At the PBEsol on HSE06 geometries level, Ca on Ga's site next to interstitial Li in wurtzite GaN [P63mc] (charge +1, spin 1/2, about Cs symmetry, nucleus: Ga with 4 N at 1.93 to 1.95 Å, 4.6 Å from the atom with the most spin, mean of 2 alike) shows an e²qQ/h for ⁶⁹Ga of -4.38 MHz and a net unpaired spin inside the atomic Voronoi polyhedron of 0.004 electrons.